First-principles data

bare W(110), surface W atom (bonded to 10 W, and to Cl of the adsorbate; level with the adsorbate-free surface's top heavy atom; one of 6 alike) beside intact adsorbed MoCl5, coverage 0.88 per nm²; PBEsol ΔSCF on r²SCAN+rVV10 geometries (remark: its lab check passed, but had no case like this; may be in another magnetic state; at best metastable, as a reacted form is lower); Fermi-referenced W 4f7/2 XPS binding energy calibrated to a single measured peak 31.25 eV; binding energy offset of the tungsten 4f7/2 photoemission peak from the substrate's own peak -0.14 eV
monoclinic HfO2(010) between W(110) electrodes with 5.6 more O per nm², W atom (bonded to 1 O at 2.04 Å and 10 W at 2.71 to 3.18 Å; bonded to the added O; 4.4 Å into the electrode from the electrode's outer plane) at interstitial O (3.5 Å into the electrode from the electrode's outer plane) in a stack; LAK ΔSCF on r²SCAN geometries (remark: atoms' shifts narrowly missed their lab check; one small model of the interface); XPS binding energy of W 4f7/2 with respect to the Fermi level, calibrated to a single experimental line 31.40 eV; W 4f XPS chemical shift from the mean line of the electrode interior in the defect-free stack 0.24 eV